gas-phase dissociative electron attachment e⁻ + Si(SiMe3)Cl3 → SiCl3 + SiMe3⁻
functional: ωB97M-V//ωB97X-D3(BJ)
remark: not checked against measurements
thermochemical onset at 0 K: 2.74 eV

the gas-phase dissociative ionization e⁻ + AlH(iBu) → Al(iBu) + H⁺ + 2 e⁻
functional: PBE0-D3(BJ)//ωB97X-D3(BJ)
remark: not checked against measurements
thermochemical onset at 0 K: 15.72 eV

the gas-phase ion-pair formation e⁻ + Ni(NH2)2 → Ni(NH2)⁺ + NH2⁻ + e⁻
functional: r2SCAN-D4//ωB97X-D3(BJ)
remark: not checked against measurements
thermochemical onset at 0 K: 10.47 eV

gas-phase dissociative ionization e⁻ + Nb(OEt) → Nb + OEt⁺ (rearranged) + 2 e⁻
functional: r2SCAN-D4//ωB97X-D3(BJ)
remark: not checked against measurements
thermochemical onset at 0 K: 10.50 eV

gas-phase dissociative ionization e⁻ + Ni(iPr-amd) → Ni⁺ + iPr-amd + 2 e⁻, iPr-amd: N,N'-diisopropylacetamidinato
functional: ωB97M-V//ωB97X-D3(BJ)
remark: not checked against measurements
thermochemical onset at 0 K: 10.81 eV

gas-phase electron-impact dissociative ionization e + PH2(NCO) → PH(NCO)⁺ + H + 2e
functional: PBE0-D3(BJ)//ωB97X-D3(BJ)
remark: not checked against measurements
thermochemical onset at 0 K: 11.77 eV

the gas-phase dissociative electron attachment e⁻ + MoOBr4 → MoOBr3 + Br⁻
functional: B2GP-PLYP-D3(BJ)//ωB97X-D3(BJ)
remark: not checked against measurements
thermochemical onset at 0 K: -1.62 eV

the gas-phase dissociative electron attachment e⁻ + AlH2(OEt) → AlH(OEt)⁻ + H
functional: r2SCAN-D4//ωB97X-D3(BJ)
remark: not checked against measurements
thermochemical onset at 0 K: 2.40 eV

gas-phase DEA reaction FeF(CO)3 + e⁻ → Fe(CO)3⁻ + F
functional: PBE0-D3(BJ)//ωB97X-D3(BJ)
remark: not checked against measurements; a ground state's spin is unsure
thermochemical onset at 0 K: 2.76 eV

gas-phase ion-pair formation e⁻ + Mn(MeCp)(CO)2 → Mn(CO)2⁺ + MeCp⁻ + e⁻
functional: B2GP-PLYP-D3(BJ)//ωB97X-D3(BJ)
remark: not checked against measurements; a ground state's spin is unsure; spin-contaminated
thermochemical onset at 0 K: 8.65 eV

the gas-phase dissociative electron attachment e⁻ + MoMeF4 → MoF4⁻ + CH3
functional: PBE0-D3(BJ)//ωB97X-D3(BJ)
remark: not checked against measurements
thermochemical onset at 0 K: -0.51 eV

the gas-phase dissociative ionization e⁻ + Zr(MeCp)Me(OMe) → Zr(MeCp)Me⁺ + OCH3 + 2 e⁻
functional: r2SCAN-D4//ωB97X-D3(BJ)
remark: not checked against measurements
thermochemical onset at 0 K: 10.55 eV

the gas-phase dissociative electron attachment e⁻ + SiH2(C2H4) → SiH(C2H4)⁻ + H
functional: ωB97M-V//ωB97X-D3(BJ)
remark: not checked against measurements
thermochemical onset at 0 K: 2.19 eV

gas-phase ion-pair dissociation e⁻ + CCl2 → CCl⁺ + Cl⁻ + e⁻
functional: PBE0-D3(BJ)//ωB97X-D3(BJ)
remark: not checked against measurements
thermochemical onset at 0 K: 8.91 eV

gas-phase dissociative ionization e⁻ + MoCl2(NCMe)2 → MoCl(NCMe)2⁺ + Cl + 2 e⁻, NCMe: acetonitrile
functional: PBE0-D3(BJ)//ωB97X-D3(BJ)
remark: not checked against measurements
thermochemical onset at 0 K: 9.60 eV

the gas-phase ion-pair formation e⁻ + TaCl2(OH) → TaCl(OH)⁺ + Cl⁻ + e⁻
functional: CCSD(T)//ωB97X-D3(BJ)
remark: not checked against measurements; a ground state's spin is unsure
thermochemical onset at 0 K: 8.68 eV

gas-phase dissociative ionization e⁻ + Si(vinyl)Cl → SiCl + C2H3⁺ + 2 e⁻
functional: CCSD(T)//ωB97X-D3(BJ)
remark: not checked against measurements
thermochemical onset at 0 K: 12.21 eV

gas-phase electron-impact dissociative ionization e + WHCl3 → WCl3⁺ + H + 2e
functional: r2SCAN-D4//ωB97X-D3(BJ)
remark: not checked against measurements; a ground state's spin is unsure
thermochemical onset at 0 K: 10.94 eV

gas-phase dissociative ionization e⁻ + SiMe3(OiPr) → SiMe3⁺ + OiPr + 2 e⁻
functional: PBE0-D3(BJ)//ωB97X-D3(BJ)
remark: not checked against measurements
thermochemical onset at 0 K: 11.06 eV

the gas-phase dissociative ionization e⁻ + ZrF(OH) → Zr(OH)⁺ + F + 2 e⁻
functional: r2SCAN-D4//ωB97X-D3(BJ)
remark: not checked against measurements; a ground state's spin is unsure
thermochemical onset at 0 K: 12.87 eV

reaction AsH(CF3)(g) + e⁻ → AsH(g) + CF3⁺(g) + 2e⁻
functional: PBE0-D3(BJ)//ωB97X-D3(BJ)
remark: not checked against measurements
thermochemical onset at 0 K: 11.52 eV

gas-phase ion-pair dissociation e⁻ + ReI4 → ReI3⁺ + I⁻ + e⁻
functional: PBE0-D3(BJ)//ωB97X-D3(BJ)
remark: not checked against measurements
thermochemical onset at 0 K: 6.87 eV

gas-phase dissociative electron attachment e⁻ + ZrCl2(NMe2) → ZrCl(NMe2)⁻ + Cl
functional: r2SCAN-D4//ωB97X-D3(BJ)
remark: not checked against measurements
thermochemical onset at 0 K: 4.72 eV

gas-phase dissociative ionization e⁻ + GaBr3(OMe2) → GaBr2(OMe2)⁺ + Br + 2 e⁻
functional: ωB97M-V//ωB97X-D3(BJ)
remark: not checked against measurements
thermochemical onset at 0 K: 10.15 eV

gas-phase dissociative electron attachment e⁻ + TeCl(NMe2) → Te(NMe2)⁻ + Cl
functional: ωB97M-V//ωB97X-D3(BJ)
remark: not checked against measurements
thermochemical onset at 0 K: 1.13 eV

the gas-phase dissociative ionization e⁻ + HfF4(NCMe) → HfF3(NCMe) + F⁺ + 2 e⁻, NCMe: acetonitrile
functional: PBE0-D3(BJ)//ωB97X-D3(BJ)
remark: not checked against measurements
thermochemical onset at 0 K: 23.65 eV

gas-phase dissociative ionization e⁻ + AlEt2Cl → AlEt2 + Cl⁺ + 2 e⁻
functional: PBE0-D3(BJ)//ωB97X-D3(BJ)
remark: not checked against measurements
thermochemical onset at 0 K: 18.11 eV

the gas-phase ion-pair formation e⁻ + LaCl3(OMe2) → LaCl2(OMe2)⁺ + Cl⁻ + e⁻
functional: ωB97M-V//ωB97X-D3(BJ)
remark: not checked against measurements
thermochemical onset at 0 K: 7.03 eV

the gas-phase dissociative ionization e⁻ + Si(iPr)F2 → Si(iPr)F⁺ + F + 2 e⁻
functional: B2GP-PLYP-D3(BJ)//ωB97X-D3(BJ)
remark: not checked against measurements
thermochemical onset at 0 K: 13.42 eV

gas-phase DEA reaction Ta(O)H + e⁻ → TaH⁻ + O
functional: PBE0-D3(BJ)//ωB97X-D3(BJ)
remark: not checked against measurements; a ground state's spin is unsure
thermochemical onset at 0 K: 7.22 eV

gas-phase dissociative ionization e⁻ + TiCpMe2 → TiMe2 + Cp⁺ + 2 e⁻
functional: CCSD(T)//ωB97X-D3(BJ)
remark: not checked against measurements
thermochemical onset at 0 K: 12.83 eV

gas-phase ion-pair formation e⁻ + SiEt3Cl → SiEt2Cl⁻ + C2H5⁺ + e⁻
functional: r2SCAN-D4//ωB97X-D3(BJ)
remark: not checked against measurements
thermochemical onset at 0 K: 10.30 eV